Computed values

GaAs(110) with adsorbed OH (one per top Ga) and H (one per top As), reaction O-H* + MoO2Cl2 → O-MoO2Cl* + HCl (first ligand exchange), surface cell area 1.35 nm²
functional: transition-state theory on HSE06-D3(BJ)//r2SCAN+rVV10
remark: r2SCAN+rVV10 missed its lab check on barriers; the products lie above the transition state
base-10 logarithm of the rate constant (s⁻¹) at 100 °C, with the adsorbed state as the initial state: 5.6
base-10 logarithm of the rate constant (s⁻¹) at 200 °C, with the adsorbed state as the initial state: 7.1
base-10 logarithm of the rate constant (s⁻¹) at 300 °C, with the adsorbed state as the initial state: 8.2
base-10 logarithm of the rate constant (s⁻¹) at 400 °C, with the adsorbed state as the initial state: 8.9